Within DFT (r2SCAN), CaIrO3-type GeMgO₃ (+0.75% axial strain in the [010] direction) is found to have a longest distance from O to its first shell of neighbours of 2.035 Å and a mean transverse strain of -0.110 %.

Within PET-OMAD-S (machine-learned potential), AgCu2VSe4 [P-42m] (remark: without LO-TO splitting) is found to have a highest zone-center phonon of 332 cm⁻¹.

alpha-Ge₃N₄ (-2.4% axial strain in the [112̄0] direction) was studied in hybrid DFT (HSE06), where its theoretical smallest direct gap equals 4.009 eV.

Within AM05, InLaNSc₂ [P4/mmm, tetragonal] is found to have a volume of 20.7 Å³ per atom.

Al₅As₃GaP₃ [P3m1, trigonal] was studied in r²SCAN+SOC, where its hole mass (harmonic mean over directions) equals 0.290 m_e.

Within PET-OMAD-S (machine-learned potential), Cd₂SeTe₅Zn₄ [P3m1, trigonal] is found to have a shear modulus (Hill average) of 19.26 GPa, a Young's modulus (Hill average) of 50.77 GPa, an elastic constant C11 of 73.27 GPa, an elastic constant C12 of 31.15 GPa, an elastic constant C13 of 30.46 GPa and an elastic constant C33 of 88.44 GPa.

TiNbMoGa [P4mm] was studied in DFT (r2SCAN), where its volume equals 16.1 Å³ per atom.

Within SevenNet-0 (machine-learned potential), Bi₂CsKO₄ [C2, monoclinic] is found to have a formation energy of -1.38 eV per atom.